First-principles data

Q: What does r2SCAN meta-GGA give for the (1 1 0) face of ordered Hf0.5Ti0.5Se2 (space group Imma) (5.2 Å thick film)?
A: The EA is 4.80 eV.

Task: estimate the DFT (PBEsol) result for the (10-10) surface of InAl2P2As (space group P63mc) (6.9 Å film).
Answer: EA 4.01 eV

Q: What does DFT (PBEsol) give for the (0 1 0) face of NbCrTe5 (space group P2_1/m) (5.7 Å thick film)?
A: The EA is 4.42 eV.

Task: estimate the DFT-LDA result for the (11-20) face of NaIBr2 (space group P6_3/mmc) (11.5 Å thick film).
Answer: EA 4.80 eV

Q: What does r2SCAN+D3(BJ)-ATM give for the (10-10) face of CsVI3 (space group P6_3/mmc) (13.8 Å thick film) (remark: not the ground state)?
A: The EA is 2.22 eV.

Q: What does DFT (PBEsol) give for a (001) film of TlCO2H (about 9 Å thick, with Se for the outermost O)?
A: The EA is 3.69 eV.

Q: What does r2SCAN meta-GGA give for the (1 0 0) face of MgHg2Se3 (space group Imm2) (6.5 Å thick film)?
A: The EA is 4.18 eV.

Task: estimate the r2SCAN meta-GGA result for a (100) film of Ba2MgF6 (about 8 Å thick (on the ordered crystal's own axes)).
Answer: EA 0.83 eV